Computed values

When interstitial hydrogen in amorphous InGaZnO4 quenched at 3 K/ps (site-averaged) is calculated with r²SCAN (remark: a learned potential made the glass; not checked against measurements; the RPA puts such levels lower in energy; some of its traps are shallow in r2SCAN, and may ionise in a larger cell), the transition level below conduction band (+1/-1) is -0.96 eV and the transition level below conduction band (+1/-1, after any downhill hop at each charge) is -0.95 eV.